Crystal	Case	Functional	Remark	Equilibrium length of the newly formed Si-O bond in the optimized product structure [Å]	Equilibrium length of the newly formed O-H bond in the optimized product structure [Å]
amorphous SiO2 surface bearing 4.1 OH per square nanometre	etch step (*O)2SiF2 + H2O(g) → (*O)SiF2(OH) + *OH (H2O breaking the Si-O back bond; once the site has reacted with 1 HF), one Si at the site coordinated before the step to F at 1.57 and 1.58 Å and O at 1.59 and 1.61 Å, 1.45 nm² simulation cell	r2SCAN+rVV10	one patch of a glass that a learned potential made; one site of one small amorphous model; the surface is metastable, as it has a lower form	1.59	0.96